crystal	system	functional	remark	result
gas-phase reaction CoCp(CO)(NCMe) → CoCp(CO) + MeCN	NCMe: acetonitrile	ωB97M-V//PBE0-D3(BJ)	this method missed its lab check; unsure, as CCSD(T) disagrees; a ground state's spin is unsure	bond dissociation enthalpy (BDE) at 298 K 34.8 kJ/mol; free energy change ΔG for the reaction at 298 K, 1 bar -11 kJ/mol; free energy change ΔG for the reaction at 500 K, 1 bar -44 kJ/mol; free energy change ΔG for the reaction at 700 K, 1 bar -76 kJ/mol
gas-phase reaction Ca(acnac)2 → Ca(acnac) + acnac	acnac: 4-methylamino-3-penten-2-onato	ωB97M-V//PBE0-D3(BJ)	not checked against measurements	bond dissociation enthalpy (BDE) at 298 K 474.2 kJ/mol; free energy change ΔG for the reaction at 298 K, 1 bar 415 kJ/mol; free energy change ΔG for the reaction at 500 K, 1 bar 372 kJ/mol; free energy change ΔG for the reaction at 700 K, 1 bar 330 kJ/mol
gas-phase reaction BMe2(NMe2) → BMe2 + NMe2	-	r2SCAN-D4//PBE0-D3(BJ)	not checked against measurements	bond dissociation enthalpy (BDE) at 298 K 476.7 kJ/mol
the gas-phase reaction WPhCl5 → WCl5 + Ph	-	CCSD(T)//PBE0-D3(BJ)	not checked against measurements; spin-orbit coupling is treated only roughly	bond dissociation enthalpy (BDE) at 298 K 139.5 kJ/mol
gas-phase reaction InMe2(CH2Ph) → InMe2 + CH2Ph	-	ωB97M-V//PBE0-D3(BJ)	not checked against measurements	bond dissociation enthalpy (BDE) at 298 K 220.2 kJ/mol; free energy change ΔG for the reaction at 298 K, 1 bar 167 kJ/mol; free energy change ΔG for the reaction at 500 K, 1 bar 128 kJ/mol; free energy change ΔG for the reaction at 700 K, 1 bar 88 kJ/mol
gas-phase reaction AlMe2(OEt) → AlMe2 + OEt	-	ωB97M-V//PBE0-D3(BJ)	not checked against measurements	bond dissociation enthalpy (BDE) at 298 K 489.8 kJ/mol; free energy change ΔG for the reaction at 298 K, 1 bar 439 kJ/mol; free energy change ΔG for the reaction at 500 K, 1 bar 403 kJ/mol; free energy change ΔG for the reaction at 700 K, 1 bar 366 kJ/mol
gas-phase reaction SnCl3(SH) → SnCl3 + SH	-	ωB97M(2)//PBE0-D3(BJ)	not checked against measurements	bond dissociation enthalpy (BDE) at 298 K 287.0 kJ/mol
gas-phase reaction InH3(NMe3) → InH3 + NMe3	-	r2SCAN-D4//PBE0-D3(BJ)	this method missed its lab check	bond dissociation enthalpy (BDE) at 298 K 91.5 kJ/mol
gas-phase reaction NiMe2(cod) → NiMe(cod) + Me	cod: 1,5-cyclooctadiene	PBE0-D3(BJ)	-	bond dissociation enthalpy (BDE) at 298 K 166.9 kJ/mol; entropy of reaction at 298 K and 1 bar 187 J/(mol K)
gas-phase reaction WCl5(OMe) → WCl5 + OMe	-	CCSD(T)//PBE0-D3(BJ)	not checked against measurements; spin-orbit coupling is treated only roughly	bond dissociation enthalpy (BDE) at 298 K 276.4 kJ/mol
gas-phase reaction Ti(allyl)Cl3 → TiCl3 + allyl	-	CCSD(T)//PBE0-D3(BJ)	not checked against measurements; the program warned about an electronic state	bond dissociation enthalpy (BDE) at 298 K 191.8 kJ/mol
gas-phase reaction ScCl3(py) → ScCl3 + pyridine	py: pyridine	ωB97M(2)//PBE0-D3(BJ)	not checked against measurements	bond dissociation enthalpy (BDE) at 298 K 172.8 kJ/mol
gas-phase reaction ZrCpCl3 → ZrCpCl2 + Cl	-	CCSD(T)//PBE0-D3(BJ)	not checked against measurements	bond dissociation enthalpy (BDE) at 298 K 453.9 kJ/mol
gas-phase reaction Te(NHtBu)2 → Te(NHtBu) + NHtBu	-	r2SCAN-D4//PBE0-D3(BJ)	not checked against measurements	bond dissociation enthalpy (BDE) at 298 K 184.2 kJ/mol
gas-phase reaction AlCl2(NEt2) → AlCl2 + NEt2	-	PBE0-D3(BJ)	not checked against measurements	bond dissociation enthalpy (BDE) at 298 K 363.0 kJ/mol; entropy of reaction at 298 K and 1 bar 189 J/(mol K)
the gas-phase reaction GeCl2(OiPr)2 → GeCl2(OiPr) + OiPr	-	r2SCAN-D4//PBE0-D3(BJ)	not checked against measurements	bond dissociation enthalpy (BDE) at 298 K 339.2 kJ/mol
gas-phase reaction IrF2 → IrF + F	-	ωB97M-V//PBE0-D3(BJ)	not checked against measurements; unsure, as CCSD(T) disagrees; spin-orbit coupling is treated only roughly	bond dissociation enthalpy (BDE) at 298 K 492.3 kJ/mol; free energy change ΔG for the reaction at 298 K, 1 bar 454 kJ/mol; free energy change ΔG for the reaction at 500 K, 1 bar 427 kJ/mol; free energy change ΔG for the reaction at 700 K, 1 bar 400 kJ/mol
the gas-phase reaction Fe(Me-amd)3 → Fe(Me-amd)2 + Me-amd	Me-amd: N,N'-dimethylacetamidinato	ωB97M-V//PBE0-D3(BJ)	not checked against measurements; a ground state's spin is unsure	bond dissociation enthalpy (BDE) at 298 K 171.7 kJ/mol; free energy change ΔG for the reaction at 298 K, 1 bar 118 kJ/mol; free energy change ΔG for the reaction at 500 K, 1 bar 78 kJ/mol; free energy change ΔG for the reaction at 700 K, 1 bar 37 kJ/mol
gas-phase reaction TiEtCl3 → TiCl3 + Et	-	PBE0-D3(BJ)	-	bond dissociation enthalpy (BDE) at 298 K 198.8 kJ/mol; entropy of reaction at 298 K and 1 bar 177 J/(mol K)
gas-phase reaction CdI2 → CdI + I	-	r2SCAN-D4//PBE0-D3(BJ)	-	bond dissociation enthalpy (BDE) at 298 K 272.5 kJ/mol
the gas-phase reaction Ga(vinyl)Cl2 → GaCl2 + vinyl	-	CCSD(T)//PBE0-D3(BJ)	not checked against measurements	bond dissociation enthalpy (BDE) at 298 K 353.5 kJ/mol
gas-phase reaction GaMe2Cl → GaMe2 + Cl	-	CCSD(T)//PBE0-D3(BJ)	not checked against measurements	bond dissociation enthalpy (BDE) at 298 K 456.9 kJ/mol
the gas-phase reaction SeMePh → SeMe + Ph	-	PBE0-D3(BJ)	not checked against measurements	bond dissociation enthalpy (BDE) at 298 K 306.6 kJ/mol; entropy of reaction at 298 K and 1 bar 170 J/(mol K)
the gas-phase reaction Hf(NMe2)3(NEtMe) → Hf(NMe2)3 + NEtMe	-	ωB97M-V//PBE0-D3(BJ)	not checked against measurements	bond dissociation enthalpy (BDE) at 298 K 397.0 kJ/mol; free energy change ΔG for the reaction at 298 K, 1 bar 339 kJ/mol; free energy change ΔG for the reaction at 500 K, 1 bar 298 kJ/mol; free energy change ΔG for the reaction at 700 K, 1 bar 258 kJ/mol
gas-phase reaction AlCl(OiPr)2 → AlCl(OiPr) + OiPr	-	r2SCAN-D4//PBE0-D3(BJ)	not checked against measurements	bond dissociation enthalpy (BDE) at 298 K 451.9 kJ/mol
gas-phase reaction S(OH)2 → S(OH) + OH	-	r2SCAN-D4//PBE0-D3(BJ)	not checked against measurements	bond dissociation enthalpy (BDE) at 298 K 299.7 kJ/mol
gas-phase reaction BCl2(OMe) → BCl(OMe) + Cl	-	r2SCAN-D4//PBE0-D3(BJ)	not checked against measurements	bond dissociation enthalpy (BDE) at 298 K 489.7 kJ/mol
gas-phase reaction BMe2(NMe2) → BMe(NMe2) + Me	-	ωB97M(2)//PBE0-D3(BJ)	not checked against measurements	bond dissociation enthalpy (BDE) at 298 K 430.2 kJ/mol
gas-phase reaction PdCl2(tmeda) → PdCl2 + tmeda	tmeda: tetramethylethylenediamine	PBE0-D3(BJ)	not checked against measurements; spin-orbit coupling is treated only roughly	bond dissociation enthalpy (BDE) at 298 K 302.4 kJ/mol; entropy of reaction at 298 K and 1 bar 204 J/(mol K)
the gas-phase reaction SiF4(PH3) → SiF4 + PH3	-	ωB97M-V//PBE0-D3(BJ)	not checked against measurements; a ligand is only loosely held	bond dissociation enthalpy (BDE) at 298 K 4.0 kJ/mol; free energy change ΔG for the reaction at 298 K, 1 bar -24 kJ/mol; free energy change ΔG for the reaction at 500 K, 1 bar -46 kJ/mol; free energy change ΔG for the reaction at 700 K, 1 bar -69 kJ/mol
gas-phase reaction SiMe3(NEt2) → SiMe3 + NEt2	-	CCSD(T)//PBE0-D3(BJ)	not checked against measurements	bond dissociation enthalpy (BDE) at 298 K 396.8 kJ/mol
gas-phase reaction BMe2 → BMe + Me	-	ωB97M(2)//PBE0-D3(BJ)	not checked against measurements	bond dissociation enthalpy (BDE) at 298 K 316.4 kJ/mol